Computed values

Ti2NiB2 [Cmmm] / DFT-PBEsol / Debye temperature ΘD from the average sound velocity: 779.4 K
MgTiCu4 [Cmmm] / hybrid DFT (HSE06) / Debye temperature ΘD from the average sound velocity: 380.1 K
AlMg₂NaTe₄ [I4̄2m, tetragonal] / DFT-PBEsol / Debye temperature ΘD from the average sound velocity: 159.2 K
B₄Co₂W [Immm, orthorhombic] / DFT-PBEsol / Debye temperature ΘD from the average sound velocity: 725.9 K